First-principles data

AgGa<sub>4</sub>AlS<sub>8</sub> (space group P-42m) was studied in r2SCAN, where its effective mass of electrons equals 0.26 m_0.
MgGa5 (space group P-62m) was studied in r2SCAN (remark: without LO-TO splitting), where its maximum zone-center phonon frequency (no LO-TO splitting) equals 215 cm-1.
Within PET-MAD-S 1.6 (machine-learned potential), YAgCuIn (space group F-43m) is found to have a volume of 20 Å3/atom.
Within SG4, ordered Zn<sub>1.5</sub>Cd<sub>0.5</sub>GaPN<sub>4</sub> (space group P1) is found to have a directionally averaged hole effective mass (harmonic mean) of 1.049 m_0.
Within HSE06, CsLiHgSe<sub>2</sub> (space group I-4m2) is found to have a computed min. direct gap of 1.759 eV.
Within optB86b-vdW, CdZn<sub>5</sub>Te<sub>6</sub> (space group R3m) is found to have a volume of 30 Å3/atom.
ZnCd<sub>2</sub>STe<sub>2</sub> (space group P3m1) was studied in PBEsol+SOC (remark: without LO-TO splitting), where its maximum zone-center phonon frequency (no LO-TO splitting) equals 273 cm-1.
Within r2SCAN, cubic diamond (C) (+1.12% [001]/[110] shear strain) (remark: without LO-TO splitting) is found to have a maximum zone-center phonon frequency (no LO-TO splitting) of 1339 cm-1. Experiment gives unstrained C (diamond, Fd-3m) a highest zone-centre phonon of 1332 cm⁻¹ (single crystal, T2g, Raman).